Computed values

Q: What does WC give for AgCl5Li4 in I4/mmm?
A: The theoretical direct band gap is 3.663 eV.

Task: estimate the HSE06@PBE result for O2Si in P6222 (-0.8% biaxial strain in the (10-10) plane).
Answer: theoretical VBM–CBM gap 7.4 eV
In the lab, unstrained O2Si (amorphous, fused silica) shows a band gap of 9.0 eV (298 K).

Task: estimate the PBEsol0 result for In2GaAl3N6 in P3m1.
Answer: theoretical VBM–CBM gap 2.8 eV

Task: estimate the PBE result for jacutingaite-type HgPd2Se3.
Answer: average DOS within approximately ±0.4 eV of the Fermi level 0.239 states/eV per atom